{"formula": "Co occupying a Ni site at the coincidence-site-lattice Σ5 (310)[001] symmetric tilt boundary in fluorite NiSi2", "case": "one solute per 0.92 nm² of boundary area", "xc": "RPBE", "remark": "not checked against measurements", "solute segregation energy to the energetically preferred site from a substitutional site in bulk NiSi2 (negative if bound) [eV]": 0.10}